- In2ZnSe2S2 (P1, #1), N replacing S, site 1a at 0.35 0.37 0.25, in the growth that favours it most: r²SCAN+rVV10 with HSE06 band edges formation energy with Fermi level in mid gap 2.93 eV
- Pt3Rb2S4 (Fmmm, #69), Sr replacing Rb, in the growth that favours it most: r²SCAN+rVV10 with HSE06 band edges (remark: further charges may be stable) formation energy with Fermi level in mid gap 1.88 eV
- AlGa7P8 (F-43m, #216), Si replacing Al, in the growth that favours it most: r²SCAN with HSE06 band edges formation energy with Fermi level in mid gap 0.16 eV
- C13H8AgF3N2O3S2 (P-1), H vacancy, site 2i at 0.47 0.64 0.51, in equilibrium with the phases into which the crystal would decompose: r²SCAN+rVV10 with HSE06 band edges formation energy with Fermi level in mid gap 1.67 eV
- MgCa2As2 (Cmc21, #36), Ca self-interstitial, in the growth that favours it most: r²SCAN+rVV10 with HSE06 band edges (remark: further charges may be stable) formation energy with Fermi level in mid gap 0.70 eV
- copper cadmium germanium selenide (Pmn21, #31), Sm replacing Cd, in the growth that favours it most: r²SCAN with HSE06 band edges (remark: further charges may be stable) formation energy with Fermi level in mid gap 1.27 eV
- TlLaGeSe4 (Pbca), Se vacancy, site 8c at 0.09 0.66 0.7, in the growth that favours it most: r²SCAN+rVV10 with HSE06 band edges (remark: further charges may be stable) formation energy with Fermi level in mid gap 0.93 eV
- zinc-blende gallium nitride, N-on-Ga antisite, in the growth that favours it most: r²SCAN with HSE06 band edges formation energy with Fermi level in mid gap 8.94 eV
- SnHfS3 (Pnma, #62), S-on-Sn antisite, in the growth that favours it most: r²SCAN+rVV10 with HSE06 band edges (remark: further charges may be stable) formation energy with Fermi level in mid gap 2.18 eV
- cubic zinc telluride, Te vacancy defect, in the growth that favours it most: r²SCAN+rVV10 with HSE06 band edges formation energy with Fermi level in mid gap 2.45 eV
- T-yttrium tantalate (I41/a, #88), Y vacancy defect, in the growth that favours it most: r²SCAN with HSE06 band edges (remark: further charges may be stable) formation energy with Fermi level in mid gap 0.90 eV
- GaInAg2O4 (P-3m1, #164), F replacing O, site 2d at 1/3 2/3 0.42, in equilibrium with the phases into which the crystal would decompose: r²SCAN with HSE06 band edges formation energy with Fermi level in mid gap 0.63 eV